Calculated properties

Na2SrSbH in Pmma / HSE06 / calculated bandgap: 0.87 eV